DFT results

## ordered MoS0.75Se0.75Te0.5 (Cm)
mBEEF results
calculated width of the largest electronic gap close to E_F: 0.553 eV
calculated E_gap (HOMO-LUMO): 0.553 eV

## WSSe (Pmma), 2D sheet, 1L
rVV10 results
electron affinity (EA): 3.90 eV

## IrAl2 (P31m), Zn at the Al position (13-fold site), on 1 of 36 sublattice sites
r2SCAN meta-GGA results
length of lattice vector a: 7.102 Å
c-axis length: 2.970 Å
average of the 13 shortest interatomic distances from the doping site: 2.795 Å
ΔV_atom/V_atom: -0.026 %

## MgLaCu (P-62m), (10-10) surface, 19.8 Å film
HSE06 hybrid DFT results
WF: 2.85 eV

## Ga2Al2NP3 (Pm), As at the N position (next to 2 Al and 2 Ga), on 1 of 4 sublattice sites
HSE06 hybrid DFT results
remark: doubtful: it includes the strain energy of another functional's geometry
ΔE_sub: -0.45 eV

## RhNiAl2 (P4/mmm)
DFT-LDA results
remark: doubtful: it includes the strain energy of another functional's geometry
ΔH_f: -0.83 eV atom⁻¹

## SrMgPdSi2 (I-4m2), (100)-oriented surface, t_film = 4.2 Å
r2SCAN meta-GGA results
surface energy γ: 0.96 J/m2

## Mg3BN3 (P63/m)
PET-OMat-S (machine-learned potential) results
remark: without LO-TO splitting
maximum zone-center phonon frequency (no LO-TO splitting): 990 cm^-1

## LaTeO4F (C2/m), neutral Te monovacancy, 28-atom supercell
AM05 results
remark: doubtful
calculated width of the largest electronic gap close to E_F: 0.974 eV

## ScHfN2 (R-3m), neutral Hf on the Sc site, 28-atom cell, μ_i = μ_i(pure element)
HSE06 hybrid DFT results
remark: doubtful: it includes the strain energy of another functional's geometry
energy of formation: 0.77 eV

## Ti3Pd4Sb4 (I-42m)
HSE06 hybrid DFT results
ΔH_f: -0.76 eV atom⁻¹

## HfNiP (Pnma), (010)-oriented surface, t_film = 7.3 Å
r2SCAN+rVV10 results
WF: 4.24 eV

## Na3CoO2 (P42/mnm), (100)-oriented surface, t_film = 4.6 Å
HISS results
magnetization M: 0.33 μ_B/atom

## Li2HgHF6 (C2/m), (100) surface, 11.2 Å film
DFT (PBEsol) results
electron affinity (EA): 7.69 eV

## Zr3Fe4In (C2/m)
r2SCAN+rVV10 results
calculated energy band gap: 0.00 eV

## H2CuSeO5 (P-1), P substituting for O (site 5 of 5), 1 in 20
SevenNet-l3i5 (machine-learned potential) results
ΔE_sub: 2.65 eV

## LaSc2Ga2 (I4/mmm), neutral Ga on the La site, 25-atom cell, μ_i = μ_i(pure element)
MACE-MPA-0 (machine-learned potential) results
energy of formation: 2.28 eV

## layered LiRhO2, (11-20)-oriented surface, t_film = 9.1 Å
vdW-DF2 results
calculated energy band gap: 0.00 eV

## tetragonal perovskite PbVO3, N at the O position (1-fold site), doped with 4.17% nitrogen
r2SCAN meta-GGA results
density of states N(E) averaged over approximately E_F ± 0.4 eV: 0.101 states/eV per atom
spin polarization around the Fermi energy: 85.89 %
cell spin magnetic moment: 7 μB
largest atomic spin magnetic moment: 1.004 μB

## Y3Au2Al7 (R-3m), Li at the Au position, doped with 25% lithium
r2SCAN meta-GGA results
length of lattice vector a: 5.525 Å
c-axis length: 26.07 Å
average of the 6 shortest interatomic distances from the doping site: 2.664 Å
ΔV_atom/V_atom: -0.439 %

## Ga3Al2N3As2 (R3m)
r2SCAN meta-GGA results
density of states N(E) averaged over approximately E_F ± 0.4 eV: 0.102 states/eV per atom

## Sc3IrO (Cmcm), neutral Ir on the Sc site (15-fold site), 30-atom cell, μ_i = μ_i(pure element)
SOGGA results
remark: doubtful: it includes the strain energy of another functional's geometry
energy of formation: 1.59 eV

## Ca2Ir4ZnGa3 (P-4m2)
HSE03 results
density of states N(E) averaged over approximately E_F ± 0.4 eV: 0.315 states/eV per atom

## MgTa2Se3S (Pmn21)
DFT (PBEsol) results
remark: doubtful: the gap is so narrow that the bands may be inverted
average electron effective mass: 0.55 m₀